{"compound": "monoclinic KAsF4", "space_group": "C2, No. 5", "method": "DFT-r2SCAN", "mean atomic volume [A^3/atom]": 16.8}
{"compound": "Fe3Ge", "space_group": "Fm-3m", "system": "Sb substituting for Ge, 1 in 8", "method": "r2SCAN+rVV10", "D(E) averaged from about 0.4 eV below to about 0.4 eV above EF [states/eV per atom]": 0.765, "spin polarization near the Fermi level [%]": -49.48, "total spin moment per cell [μB]": 57.08, "highest spin moment of any atom [μB]": 2.744}
{"compound": "rhombohedral Ga3Ag3Mg", "space_group": "R-3m, No. 166", "method": "PET-OMAD-S (machine-learned potential)", "elastic tensor component C44 [GPa]": 8.25, "Poisson's ratio (Hill)": 0.408, "longitudinal sound velocity vl (polycrystalline) [km/s]": 3.551, "transverse acoustic velocity vT in polycrystalline form [km/s]": 1.400, "elastic-constant Debye temperature TD [K]": 179.0}
{"compound": "CsCl-type RuSi", "space_group": "Pm-3m", "system": "Fe substituting for Si, 1 in 16", "method": "DFT-r2SCAN", "remark": "doubtful", "ΔE_sub [eV]": 0.69}